First-principles data

Calculations on Ta2MoZnGa (Pmc21, No. 26) with r2SCAN yield an average distance between Zn and its 9 nearest neighbours of 2.625 Å.